Calculated properties

Langmuir–Hinshelwood step cyclo[CCCH2CH2CH(O)CHCH2CH2](a) + O(a) → cyclo[CCCH2CH2CCH(O)CH2CH2](a) + OH(a) over Ir(211) | harmonic transition-state theory on RPBE//rev-vdW-DF2 (remark: a lower path, on which other bonds change too, may exist; a much lower path may exist) | log10 of the forward rate constant in site⁻¹ s⁻¹ at 200 °C and unit coverages: -11.5 | log10 of the forward rate constant in site⁻¹ s⁻¹ at 300 °C and unit coverages: -7.2 | log10 of the forward rate constant in site⁻¹ s⁻¹ at 400 °C and unit coverages: -4.1 | log10 k_b (s⁻¹ per site, unit coverages) at 300 °C: -1.1
breakdown of CHCO already adsorbed on molybdenum (321) into CH* and CO* | harmonic transition-state theory on RPBE//rev-vdW-DF2 (remark: the saddle has no imaginary mode on a rigid slab) | log10 of the rate constant of the forward reaction in s⁻¹ at 200 °C: 5.2 | log10 of the rate constant of the forward reaction in s⁻¹ at 300 °C: 6.7 | log10 of the rate constant of the forward reaction in s⁻¹ at 400 °C: 7.7 | log10 k_b (s⁻¹ per site, unit coverages) at 300 °C: 4.5
reaction Ru(cymene)* → Ru* + cymene* on Ru(0001), cymene: p-cymene | harmonic transition-state theory on rev-vdW-DF2 (remark: this method missed its lab check on barriers; the saddle has no imaginary mode on a rigid slab) | log10 of the rate constant of the forward reaction in s⁻¹ at 200 °C: 5.0 | log10 of the rate constant of the forward reaction in s⁻¹ at 300 °C: 6.1 | log10 of the rate constant of the forward reaction in s⁻¹ at 400 °C: 7.0 | log10 k_b (s⁻¹ per site, unit coverages) at 300 °C: 3.7
reaction Rh(CH2CHCH2)3* + H* → Rh(CH2CHCH2)2* + CH3CHCH2* on Rh(111) precovered with 5.1 H per nm², periodic surface cell of 1.57 square nanometres | harmonic transition-state theory on optB88-vdW//rev-vdW-DF2 (remark: the same calculation in rev-vdW-DF2 missed its lab check on clean surfaces' barriers; a lower path, on which other bonds change too, may exist; only an estimate, as no saddle converged; may be too fast, as any rise to the separated fragments isn't counted) | log10 of the forward rate constant in site⁻¹ s⁻¹ at 200 °C and unit coverages: 7.9 | log10 of the forward rate constant in site⁻¹ s⁻¹ at 300 °C and unit coverages: 8.8 | log10 of the forward rate constant in site⁻¹ s⁻¹ at 400 °C and unit coverages: 9.4
the reaction SiH2SiH2* → 2 SiH2* on Si-terminated tetragonal MoSi2(112) | harmonic transition-state theory on rev-vdW-DF2 (remark: this method missed its lab check on barriers) | log10 of the rate constant of the forward reaction in s⁻¹ at 200 °C: 2.7 | log10 of the rate constant of the forward reaction in s⁻¹ at 300 °C: 4.4 | log10 of the rate constant of the forward reaction in s⁻¹ at 400 °C: 5.5 | log10 k_b (s⁻¹ per site, unit coverages) at 300 °C: 3.1
AlClF(ads) → AlCl(ads) + F(ads) on CoAl(110) with mixed Al/Co termination | harmonic transition-state theory on rev-vdW-DF2 (remark: this method missed its lab check on barriers) | log10 of the rate constant of the forward reaction in s⁻¹ at 200 °C: 5.7 | log10 of the rate constant of the forward reaction in s⁻¹ at 300 °C: 6.9 | log10 of the rate constant of the forward reaction in s⁻¹ at 400 °C: 7.8 | log10 k_b (s⁻¹ per site, unit coverages) at 300 °C: 11.7
elementary step CCCC* → CCC* + C* on Al3Sc(111) with mixed Al/Sc termination | harmonic transition-state theory on RPBE//rev-vdW-DF2 | log10 of the rate constant of the forward reaction in s⁻¹ at 200 °C: -2.8 | log10 of the rate constant of the forward reaction in s⁻¹ at 300 °C: 0.0 | log10 of the rate constant of the forward reaction in s⁻¹ at 400 °C: 2.0